When Ga-doped wurtzite Al0.67Sc0.33N with Ga on 8.33% of cation sites (zero external stress, random alloy modelled by one Al28Sc16Ga4N48 SQS, no domain walls) is calculated with r2SCAN+rVV10 (remark: this method missed its lab check), the piezoelectric modulus d33 is 21.4 pm/V, the piezoelectric modulus d31 is -7.8 pm/V, the piezoelectric modulus d15 is -2.5 pm/V and the piezoelectric strain coefficient d33,f of a laterally clamped film, along c is 11.63 pm/V.
We ran HSE06 on wurtzite AlN with Yb on 8.33% of the cation sites (stress-free, one quasi-random Al44Yb4N48 cell, single domain) (remark: the same calculation in r2SCAN+rVV10 missed its lab check) and found that its piezoelectric modulus d33 is 7.6 pm/V, its piezoelectric modulus d31 is -3.1 pm/V, its piezoelectric modulus d15 is -2.8 pm/V and its piezoelectric strain coefficient d33,f of a laterally clamped film, along c is 5.35 pm/V.
We ran PBEsol on polar orthorhombic (Pca21) ZrO2 with Ce on 12.5% of the cation sites, with the dopants clustered on neighbouring sites (stress-free, Zr28Ce4O64 cell, single domain, axis 1 the long one and 3 along the polarization as counted from fluorite) (remark: not checked against measurements) and found that its piezoelectric modulus d33 is -3.1 pm/V, its piezoelectric modulus d31 is -1.4 pm/V, its piezoelectric modulus d32 is -2.9 pm/V, its piezoelectric modulus d15 is -1.9 pm/V, its piezoelectric modulus d24 is 10.2 pm/V and its piezoelectric strain coefficient d33,f of a laterally clamped film, along c is -4.61 pm/V.
We ran HSE06 on wurtzite Al0.75Sc0.25N in which Ca replaces 4.17% of the cations and O replaces 4.17% of the anions (zero external stress, random alloy modelled by one Al34Sc12Ca2N46O2 SQS, no domain walls) (remark: the same calculation in r2SCAN+rVV10 missed its lab check) and found that its piezoelectric modulus d33 is 16.1 pm/V, its piezoelectric modulus d31 is -6.0 pm/V, its piezoelectric modulus d15 is -2.8 pm/V and its piezoelectric strain coefficient d33,f of a laterally clamped film, along c is 9.64 pm/V.
We ran r2SCAN+rVV10 on Ce-doped polar orthorhombic (Pca2_1) HfO2 with Ce on 6.25% of cation sites, the dopants filling adjacent cation planes normal to the polar phase's c axis in turn (fully relaxed (zero stress), Hf30Ce2O64 supercell, single ferroelectric domain, Voigt axes 1 ∥ long lattice vector and 3 ∥ P counted from fluorite) (remark: not checked against measurements) and found that its piezoelectric modulus d33 is -2.5 pm/V, its piezoelectric modulus d31 is -2.5 pm/V, its piezoelectric modulus d32 is -1.9 pm/V, its piezoelectric modulus d15 is -2.2 pm/V, its piezoelectric modulus d24 is 6.6 pm/V and its piezoelectric strain coefficient d33,f of a laterally clamped film, along c is -3.92 pm/V.
When wurtzite Al0.67Sc0.33N with Y on 12.5% of the cation sites (stress-free, one quasi-random Al26Sc16Y6N48 cell, single domain) is calculated with r2SCAN+rVV10 (remark: this method missed its lab check), the piezoelectric modulus d33 is 33.1 pm/V, the piezoelectric modulus d31 is -12.3 pm/V, the piezoelectric modulus d15 is -2.5 pm/V and the piezoelectric strain coefficient d33,f of a laterally clamped film, along c is 15.47 pm/V.
We ran r2SCAN on polar orthorhombic (Pca21) ZrO2 with Lu on 12.5% of the cation sites and Nb on 12.5% of the cation sites (stress-free, one quasi-random Zr24Lu4Nb4O64 cell, single domain, axis 1 the long one and 3 along the polarization as counted from fluorite) (remark: not checked against measurements) and found that its piezoelectric modulus d33 is -2.2 pm/V, its piezoelectric modulus d31 is -7.3 pm/V, its piezoelectric modulus d32 is -3.2 pm/V, its piezoelectric modulus d15 is -5.3 pm/V, its piezoelectric modulus d24 is 10.0 pm/V and its piezoelectric strain coefficient d33,f of a laterally clamped film, along c is -4.80 pm/V.
When polar orthorhombic (Pca21) HfO2 with Si on 3.12% of the cation sites and uncompensated vacancies on 3.12% of the O sites (stress-free, one quasi-random Hf31SiO62 cell, single domain, axis 1 the long one and 3 along the polarization as counted from fluorite) is calculated with r2SCAN+rVV10 (remark: not checked against measurements), the piezoelectric modulus d33 is -3.1 pm/V, the piezoelectric modulus d31 is -2.3 pm/V, the piezoelectric modulus d32 is -1.2 pm/V, the piezoelectric modulus d15 is -2.1 pm/V, the piezoelectric modulus d24 is 8.2 pm/V and the piezoelectric strain coefficient d33,f of a laterally clamped film, along c is -4.21 pm/V.
When polar orthorhombic HfO2 containing Sn on 6.25% of cation sites and uncompensated V_O on 3.12% of O sites (stress-free, one Hf30Sn2O62 SQS, monodomain, 1 = long axis, 3 = polarization direction with fluorite as the nonpolar reference) is calculated with LDA (remark: not checked against measurements), the piezoelectric modulus d33 is -2.1 pm/V, the piezoelectric modulus d31 is -2.1 pm/V, the piezoelectric modulus d32 is -2.8 pm/V, the piezoelectric modulus d15 is -2.4 pm/V, the piezoelectric modulus d24 is 7.2 pm/V and the piezoelectric strain coefficient d33,f of a laterally clamped film, along c is -3.72 pm/V.
We ran r2SCAN+rVV10 on Hf0.5Zr0.5O2:La (Pca2₁, 18.8% cation-site substitution, 4.69% of O sites vacant for charge balance) (stress-free, one Hf13Zr13La6O61 SQS, monodomain, 1 = long axis, 3 = polarization direction with fluorite as the nonpolar reference) (remark: not checked against measurements; the polar phase is strongly distorted; functionals disagree widely) and found that its piezoelectric modulus d33 is 1.1 pm/V and its piezoelectric strain coefficient d33,f of a laterally clamped film, along c is -0.06 pm/V.
When wurtzite Al0.75Sc0.25N co-doped with Zn (8.33% of cation sites) and Zr (8.33% of cation sites) (zero external stress, random alloy modelled by one Al28Sc12Zr4Zn4N48 SQS, no domain walls) is calculated with HSE06 (remark: the same calculation in r2SCAN+rVV10 missed its lab check), the piezoelectric modulus d33 is 24.3 pm/V, the piezoelectric modulus d31 is -8.8 pm/V, the piezoelectric modulus d15 is -2.8 pm/V and the piezoelectric strain coefficient d33,f of a laterally clamped film, along c is 12.91 pm/V.
We ran r2SCAN+rVV10 on wurtzite GaN co-doped with Zn (8.33% of cation sites) and Ti (8.33% of cation sites) (zero external stress, random alloy modelled by one Ga40Zn4Ti4N48 SQS, no domain walls) (remark: this method missed its lab check) and found that its piezoelectric modulus d33 is 3.5 pm/V, its piezoelectric modulus d31 is -1.7 pm/V, its piezoelectric modulus d15 is -2.9 pm/V and its piezoelectric strain coefficient d33,f of a laterally clamped film, along c is 2.54 pm/V.